Calculated properties

Calculations on an Ag5MgCa(100) slab (space group #119) (10.6 Å thick film) with r2SCAN yield a workfunction of 3.97 eV.
Calculations on a Ga2AgSc8(110) slab (space group #12) (4.4 Å thick film) with HSE12 yield a workfunction of 3.12 eV.
Calculations on a HfBe2(11-20) slab (space group #191) (5.7 Å thick film) with LDA yield a workfunction of 4.47 eV.
With PBEsol, we obtain for a Mn5WTi4(110) slab (space group #123) (8.3 Å thick film) a workfunction of 4.71 eV.
Calculations on an Al3Ni2Rh(101) slab (space group #123) (13.8 Å thick film) with HISS yield a workfunction of 4.32 eV.
With PBEsol, we obtain for a layered perovskite distrontium ruthenate(001) slab (19.0 Å thick film) a workfunction of 2.50 eV.
Calculations on a slab model of the (100) surface of PdRhBaSb2 (film thickness ~9 Å, plane indexed on the ordered lattice, Co replacing the outermost Rh atoms) with HSE06 (remark: doubtful) yield a workfunction of 3.77 eV.
With HISS, we obtain for a Pt2Fe(001) slab (space group #141) (23.0 Å thick film) a workfunction of 5.08 eV.
With PBEsol, we obtain for a lutetium polonide(110) slab (space group #225) (8.7 Å thick film) a workfunction of 3.54 eV.
Calculations on the (001) surface of Rh2Ni (space group Pmmn) (15.5 Å film) with HSE03 (remark: doubtful) yield a workfunction of 4.34 eV.
With r2SCAN+rVV10, we obtain for an orthorhombic perovskite NbSrO3(100) slab (8.5 Å thick film) a workfunction of 2.86 eV.
With SOGGA, we obtain for an Au2Nb(001) slab (space group #63) (4.8 Å thick film) a workfunction of 4.74 eV.
With HSE06, we obtain for a Sc6CN2(100) slab (space group #12) (6.9 Å thick film) a workfunction of 2.49 eV.
With PBEsol, we obtain for a slab model of the (10-11) surface of MoTa6 (t_film ≈ 8 Å, surface ∥ parent {653}_cubic, outermost Ta → V) a workfunction of 4.13 eV.
Calculations on the (010) surface of TaRu6Ga5 (space group Cmmm) (6.4 Å film) with r2SCAN yield a workfunction of 4.62 eV.
With r2SCAN, we obtain for a NbSe4(100) slab (space group #124) (11.8 Å thick film) a workfunction of 5.42 eV.
Calculations on a PtFe4(110) slab (space group #87) (9.2 Å thick film) with r2SCAN+rVV10 yield a workfunction of 3.82 eV.
With HSE06, we obtain for a Pt2Rh(001) slab (space group #141) (17.4 Å thick film) a workfunction of 5.55 eV.
With r2SCAN+rVV10, we obtain for a SnVS4(110) slab (space group #74) (9.8 Å thick film) a workfunction of 5.88 eV.
With MS-PBEl, we obtain for an AuCoHf2(100) slab (space group #11) (10.0 Å thick film) a workfunction of 4.25 eV.
With LDA, we obtain for the (100) surface of SrCo2Ga2 (space group I4/mmm) (8.3 Å film) a workfunction of 3.99 eV.
Calculations on an AlGaCu(101) slab (space group #129) (9.9 Å thick film) with r2SCAN+D3(BJ) yield a workfunction of 4.28 eV.
Calculations on a slab model of the (110) surface of PtRu3GeSi3 (thickness ~11 Å, Pb replacing the outermost Si atoms) with HISS yield a workfunction of 4.02 eV.
Calculations on the (001) surface of Co2Al3 (space group I4/mmm) (14.1 Å film) with HISS yield a workfunction of 3.85 eV.